According to scalar-relativistic r²SCAN, a single gas-phase pair of neutral Li and Cl atoms (lowest state identified, spin-unrestricted SCF) has a net number of unpaired spins (0.1 Å apart) of 2, a net number of unpaired spins (0.125 Å apart) of 2, a net number of unpaired spins (0.15 Å apart) of 2, a net number of unpaired spins (0.2 Å apart) of 0.00, a net number of unpaired spins (0.25 Å apart) of 0.00 and a net number of unpaired spins (0.3 Å apart) of 0.00.
At the HSE06 on r²SCAN+rVV10 geometries level, Ta dopant on the Al sublattice at the (10-10)-plane 180° domain wall in wurtzite AlN (zigzag IDB*, defect charge +2 e, 1 defect/93 Å² of domain wall, wall constrained to stay flat while moving) (remark: not checked against measurements) shows a barrier for the same area of wall without the defect of 3.071 eV.
At the rev-vdW-DF2 level, free-standing 2H-MoTe2 monolayer with Ti at the Mo site shows a most stable charge with Fermi level in mid gap of -1 e.
At the transition-state theory on optB88-vdW//r²SCAN+rVV10 level, the reaction [C4H9S]* + Ru(EtCp)2 → EtCp* + [C4H9S]Ru(EtCp) (Ru(EtCp)2 = bis(ethylcyclopentadienyl)ruthenium) at a full inhibitor layer of butanethiol (bound by BuSH → C4H9S* + ½ H2; 5.7 per nm²), less one molecule per cell, on pristine Ru(0001) (1.57 nm² slab cell, gas phase at 10 Pa) (remark: not checked against measurements; an inhibitor lifts off the surface, over an unknown barrier; from a constrained structure, not a true saddle; includes a rearrangement of the surface; its electronic state is in doubt; the top may be a constrained point on the way into the layer; with estimated vibrations) shows a log10 of the rate constant of the reaction from the adsorbed state in s⁻¹ (250 °C) of -12.5.